Calculated properties

RbFeMo2O8(0001) slab (P-3, trigonal) | r2SCAN+U+rVV10 | surface formation energy 0.32 J/m²